Simulation summary

When Co2PtSi6 (P-3m1) is calculated with SevenNet-0 (machine-learned potential), the VRH shear modulus G is 19.84 GPa, the Young's modulus (Voigt–Reuss–Hill average) is 57.22 GPa, the C11 is 192.2 GPa, the C12 is 154.3 GPa, the C13 is 145.1 GPa and the C33 is 197.8 GPa.